Calculated properties

Task: estimate the r2SCAN+U+rVV10 result for MnF4 in P42/mnm.
Answer: magnetic moment 0.0 μB/atom

Q: What does r2SCAN+rVV10 give for C<sub>14</sub>H<sub>15</sub>N<sub>5</sub>O in P-1?
A: The calculated band-gap energy is 1.5 eV.

Q: What does r²SCAN give for CuY<sub>3</sub>S in Pnma?
A: The E<sub>f</sub> is -1.0 eV atom⁻¹.

Q: What does r2SCAN+rVV10 give for Li<sub>2</sub>HfO<sub>6</sub>H<sub>6</sub> in R-3?
A: The in-plane electron effective mass m*<sub>ab</sub> is 0.54 mₑ and the conduction-band effective mass along c is 0.58 mₑ.